formula	symmetry	theory	remark	E_form [eV atom⁻¹]	experiment
ScYN2	Pmmn, no. 59	BLYP	doubtful: it includes the strain energy of another functional's geometry	-2.05	-
MgHfZnGa	Pmmm, no. 47	RPA@r2SCAN	-	-0.27	-
α-aluminium fluoride	-	r2SCAN	-	-3.90	formation enthalpy = -1510.4 kJ/mol (single crystal, 298.15 K, fluorine combustion calorimetry)
VIr3	Pm-3m, no. 221	LDA	-	-0.49	-
ordered Hf0.5Ti0.5Ru	P4/mmm, no. 123	HSE06	-	-0.97	-
BaMg3La2	P4/mmm, no. 123	PBEsol	-	-0.07	-
MgSc3Cu2	P4/mmm, no. 123	PET-MAD-S 1.6 (machine-learned potential)	-	-0.20	-
Mn3SnGe2	P6/mmm	vdW-DF-C09	doubtful: it includes the strain energy of another functional's geometry	-0.05	-
Mn4Al3Si	P4/mmm, no. 123	PBEsol	-	-0.29	-
Si3Sb4	Fd-3m, no. 227	HSE06	doubtful: it includes the strain energy of another functional's geometry	0.43	-
SrAu2Ga	R-3m	LDA	-	-0.58	-
Ga3SiCN3	Pm, no. 6	r2SCAN	-	-0.63	-
SrMgAuSiGe	C2221, no. 20	optPBE-vdW	-	-0.52	-
Hf2Mo	I4/mmm, no. 139	optB88-vdW	doubtful: it includes the strain energy of another functional's geometry	-0.03	-
Sn2PtSe6	P-3m1	r2SCAN+rVV10	-	-0.44	-
ordered Mo0.25W0.75	P4/mmm, no. 123	MACE-MPA-0 (machine-learned potential)	-	0.00	-
In2BNP2	Cm, no. 8	HSE06	doubtful: it includes the strain energy of another functional's geometry	-0.10	-
La3Zn2Sn	P4/mmm, no. 123	optB88-vdW	doubtful: it includes the strain energy of another functional's geometry	-0.47	-
Ag2HgGeS2Te2	Fmm2, no. 42	PBEsol	-	-0.12	-
Ba2Mn3As2O2	I-4m2, no. 119	HSE06	-	-1.59	-
Ti2Ir3Al	P4/mmm, no. 123	HSE06	-	-1.10	-
ScAlCO	P63mc, no. 186	r2SCAN	-	-1.97	-
copper indium diselenide	R3m, no. 160	TM	doubtful: it includes the strain energy of another functional's geometry	-0.31	CuInSe2 (I-42d): formation enthalpy = -200 kJ/mol
cadmium orthosilicate	C2/m, no. 12	HSE06	-	-1.61	-
CsVN2	Fd-3m, no. 227	PBEsol	-	-0.89	-
In5Ge	Cmmm, no. 65	MACE-MPA-0 (machine-learned potential)	doubtful: it relaxed to a cell whose proportions differ from the given one's by over 8%	0.07	-
Mg2YPd3	P4/mmm, no. 123	r2SCAN	-	-0.75	-
Mg6Te5S	Pm, no. 6	vdW-DF-cx	-	-0.96	-
Nb4ZnSnC2	P-6m2, no. 187	HSE06	-	-0.51	-
Y4HfZrN6	C2/m	PBEsol	-	-1.90	-
ordered Cu2Te0.5Se2.5	I4/m, no. 87	TM	doubtful: it includes the strain energy of another functional's geometry	0.01	-
ZrCoGe	P4/nmm, no. 129	AM05	doubtful: it includes the strain energy of another functional's geometry	-0.76	-